First-principles data

[PET-MAD-S 1.6 (machine-learned potential)] Pb3Cd2S3Te2 (R3m), +1.5% uniaxial strain along [1-100]: energy relative to the unstrained cell = 0.634 meV/atom, uniaxial stress, positive in tension = 0.487 GPa
[GGA-PBEsol] monoclinic Ge1 O4 Si3 Sr12 (Pm, #6), +3% strain along [001], no Poisson relaxation: hole mass (harmonic mean over directions) = 0.156 m_e, energy relative to the unstrained cell = 5.437 meV/atom, uniaxial stress, positive in tension = 2.276 GPa
[GGA-PBEsol] monoclinic Mn-Co-Pt compound MnCo4Pt (P2/m, #10), +4.5% strain along [100], no Poisson relaxation (remark: doubtful): energy relative to the unstrained cell = 26.94 meV/atom
[MVS] monoclinic rubidium potassium lithium phosphide RbKLiP (P21/m, #11): mean electron effective mass = 0.26 m_e